Computed values

With LDA, we obtain for the (10-10) MnNiSn surface (#194) (thickness t = 11.2 Å) a workfunction of 4.81 eV.

With HSEsol, we obtain for the (100) ZrTi2In5 surface (#139) (thickness t = 8.5 Å) a workfunction of 4.33 eV.

Calculations on the (11-20) surface of CaHg2 (P6/mmm) (12.2 Å film) with HSEsol yield a workfunction of 3.94 eV.

With HSE06, we obtain for the (110) TaSi2C3 surface (#36) (thickness t = 14.7 Å) a workfunction of 3.36 eV.

Calculations on the (11-20) NiCu5 surface (#164) (thickness t = 3.8 Å) with HSE06 (remark: doubtful) yield a workfunction of 4.38 eV.

With HISS, we obtain for the (001) YPt4Ge surface (#51) (thickness t = 6.8 Å) a workfunction of 3.59 eV.

With HSE06, we obtain for the (101) CaNiAgGe surface (#129) (thickness t = 11.0 Å) a workfunction of 3.44 eV.

Calculations on the (110) Sc2W2C3 surface (#12) (thickness t = 9.1 Å) with WC yield a workfunction of 2.90 eV.

With r2SCAN, we obtain for the (010) Pu surface (#70) (thickness t = 4.1 Å) a workfunction of 3.27 eV.

Calculations on the (110) ordered TiNiGe0.5Si0.5 surface (#26) (thickness t = 9.7 Å) with r2SCAN+rVV10 yield a workfunction of 5.16 eV.

Calculations on the (010) Au6In2Sn surface (#12) (thickness t = 8.0 Å) with r2SCAN+rVV10 yield a workfunction of 4.68 eV.

With HSE06, we obtain for the (110) surface of NbNi2Al3 (P4/mmm) (4.0 Å film) a workfunction of 4.41 eV.